DFT results

When a C atom (in C3H9AlNO; bonded to 3 H and C; one of 2 alike) of the adsorbed product of the step N-AlMe(OiPr)* + NH3 → N-Al(NH2)(OiPr)* + CH4 (earlier: AlMe2(OiPr) monomer binds at N-H and loses Me as CH4) on AlN(10-10) with one NH2 adsorbed at each top-layer Al site and one H at each top-layer N site (1.08 nm⁻² coverage) is calculated with HSE06 ΔSCF on r²SCAN+rVV10 geometries (remark: not checked against measurements; the product may have lower forms), the C 1s binding energy shift relative to C bonded to 3 H and C in gas-phase AlMe2(OiPr) is -0.90 eV. We ran ωB97M-V//ωB97X-D3(BJ) on the gas-phase ion-pair formation e⁻ + 1,3-C4F6 → CF2CFCCF2⁺ + F⁻ + e⁻ (parent molecule: hexafluoro-1,3-butadiene) (remark: not checked against measurements) and found that its 0 K thermochemical threshold energy is 9.58 eV.